Q: What does optB88-vdW//r2SCAN+rVV10 give for the reaction O-H* + Ru(cymene)(chd) → O-Ru(cymene)(chd·H)* (Ru(cymene)(chd) = (1,3-cyclohexadiene)(p-cymene)ruthenium) on methylated amorphous SiO2 (a model of SiOCH), with 2.8 Si-CH3 and 1.4 OH per nm² (1.45 nm² cell) (remark: not checked against measurements; one patch of a glass that a learned potential made; the slab may have a lower form)?
A: The reaction energy to the adsorbed products, relative to the separated reactants is -0.96 eV.